Simulation summary

According to r²SCAN, the magnesium hafnium titanium oxide Mg2HfTiO6 [R3] (remark: doubtful) has a m_e* of 4.15 m0. At the PBEsol level, the lithium silver gallium sulfide LiAgGa2S4 [I-4] shows a m_e* of 0.22 m0. At the MN15-L level, Li2TlAlSe4 [I-4] shows a m_e* of 0.35 m0. At the r²SCAN level, the magnesium zinc selenide Mg3ZnSe4 [Amm2] shows a m_e* of 0.19 m0. According to WC, CsKScBiS4 [P2/m] (remark: doubtful) has a m_e* of 0.80 m0. At the r²SCAN level, the magnesium silver telluride MgAg2Te2 [P-3m1] (remark: doubtful) shows a m_e* of 0.22 m0. At the HSE06 level, the rubidium sodium gallium iodide Rb2NaGaI4 [P2/m] shows a m_e* of 0.53 m0. At the LDA level, CaMg3Sb2N6 [P1] shows a m_e* of 0.22 m0. According to r²SCAN, SrCu2SiSSe3 [P1] has a m_e* of 0.43 m0. According to LDA, Al5Bi2AsSe3 [Pmm2] has a m_e* of 0.14 m0. At the r²SCAN level, LiMgAgTe2 [I-4m2] shows a m_e* of 0.17 m0. According to r²SCAN, the yttrium scandium gallium nitride Y2ScGaN4 [Pmmm] has a m_e* of 0.23 m0.